TiFeCoAl [F-43m], temperature: 300 by DFT-HSE06 → lattice thermal conductivity along c at 300 K by the Boltzmann equation in HSE06 91.32 W/(m K)